DFT results

Ba6Bi3Br2I (C2/m, no. 12), at the lattice parameters of Sr6Bi3IBr2; ωB97X; calculated band gap: 4.63 eV